1. Hf-V-W compound HfVW (P4/nmm, no. 129): BLYP theoretical E_gap 0.00 eV
2. HfZrS3Se (Cm): r2SCAN+D3(BJ) theoretical E_gap 1.11 eV